First-principles data

At the r2SCAN level, AgAs16Be8Si4Sn3 (I-4) shows a volume of 20.4 Å³ per atom.
According to the RPA on formation and cohesion (on r²SCAN's orbitals), BiCo2O6 (P-31m) has a cohesive energy by the RPA of 3.85 eV per atom.